{"formula": "AlB2-type YB2", "case": "cell and coordinates from the r²SCAN meta-GGA", "xc": "HSE06", "(ρ₀λ)_a, constant mean free path [×10⁻¹⁶ Ω m²]": 12.2, "(ρ₀λ)_c, constant mean free path [×10⁻¹⁶ Ω m²]": 15.3, "ρλ product (constant mean free path, from the direction-averaged conductivity) [×10⁻¹⁶ Ω m²]": 13.1}
{"formula": "alpha-Ga2O3", "case": "hydrogen interstitial (H_i), BTE-RTA, T = 300 K, q = +1, n_def = 1e20 cm⁻³, carrier-phonon scattering not included", "xc": "r2SCAN + T-matrix and Boltzmann transport", "remark": "this method missed its lab check on dopants that give free carriers; the defect's scattering is probably a little low", "phonon frequency f_50 at 50% of the accumulated κph [THz]": 2.5, "phonon MFP at 50% thermal conductivity accumulation [nm]": 67}